Simulation summary

According to r²SCAN+rVV10, Na2SrSbH (I4/mcm) has an E_f of -0.72 eV atom⁻¹.

At the r²SCAN+rVV10 level, beta-BiKP2Se6 shows an E_f of -0.49 eV atom⁻¹.

At the r2SCAN level, MnSi (P4/mmm) shows an E_f of -0.17 eV atom⁻¹. Measurements on MnSi (P213) find a formation enthalpy of -14.48 kcal/mol, or -0.314 eV/atom (298 K).

At the r2SCAN level, Mo3O9·H2O (P1) shows an E_f of -1.86 eV atom⁻¹.

At the r²SCAN+rVV10 level, BaIn4I6 (C2/m) shows an E_f of -0.87 eV atom⁻¹.

According to r2SCAN, La2FePdO6 (C2/m) has an E_f of -2.45 eV atom⁻¹.

At the r2SCAN level, the cesium palladium arsenide CsPd2As2 (P4/mmm) shows an E_f of -0.44 eV atom⁻¹.

At the r²SCAN+rVV10 level, TlLaCd3Se5 (P3m1) shows an E_f of -1.08 eV atom⁻¹.